Computed values

| formula | symmetry | case | functional | remark | result |
|---|---|---|---|---|---|
| antifluorite Be2C | - | +1.6% biaxial strain parallel to (110) | PBEsol | - | energy relative to the unstrained cell 5.630 meV/atom; mean in-plane stress, positive in tension 8.205 GPa |
| TaNbP2 | P1 | - | r²SCAN | doubtful: it includes the strain energy of another functional's geometry | energy relative to the C2 order -0.219 meV/atom |
| orthorhombic BAl5As6 | Pmm2, no. 25 | - | SevenNet-0 (machine-learned potential) | - | bulk modulus 71 GPa |
| cubic ZnPdZr6 | Pm-3, no. 200 | - | PBEsol | - | density 7.543 g/cm³; mean distance to the nearest neighbour 2.779 Å; lattice constant a 5.410 Å; mean distance from the Pd site to its 12 nearest neighbours 3.022 Å |
| cubic W2Zr | Fd-3m, no. 227 | +2.25% biaxial strain parallel to (001) | PBE | - | density of states within about 0.2 eV of the Fermi level 0.479 states/eV per atom; energy relative to the unstrained cell 16.78 meV/atom; mean in-plane stress, positive in tension 6.321 GPa |
| SnPbTi2O6 | P4mm | - | MACE-MPA-0 (machine-learned potential) | - | shear modulus (Hill average) 37.88 GPa; Young's modulus (Hill average) 95.81 GPa; elastic constant C11 191.8 GPa; elastic constant C12 35.51 GPa; elastic constant C13 34.87 GPa; elastic constant C33 74.79 GPa |
| YScIn2N4 | Pm | - | PET-OMAD-S (machine-learned potential) | - | formation energy -0.89 eV/atom |
| rhombohedral Ru4Ge3Sn | R3, no. 146 | - | PBE | - | volume 15.6 Å³/atom |
| monoclinic Ga2AlInAs2Sb2 | Pm, no. 6 | - | PBEsol | - | formation energy -0.18 eV/atom |
| tetragonal SnCdCa2F8 | P4mm, no. 99 | - | HSE06@PBE | - | calculated smallest direct gap 4.253 eV |
| IrPt3Ni4Si8 | Pm | +1.6% uniaxial strain along [100] | PBEsol | - | lattice constant a 7.953 Å; lattice constant b 3.454 Å; lattice constant c 7.857 Å; density 9.557 g/cm³; mean distance to the nearest neighbour 2.331 Å; shortest distance from Si to its first shell of neighbours 2.250 Å |
| trigonal SnHfSe4 | P-3m1, no. 164 | - | optB88-vdW | - | electron effective mass 0.37 m_e |